{"formula": "Sn-doped HfO2 (isolated dopant, Δμ(O) = −2 eV)", "xc": "VASP (HSE06 single points, Freysoldt)", "remark": "Fermi level 2 eV below the conduction edge", "formation energy [eV]": 0.600}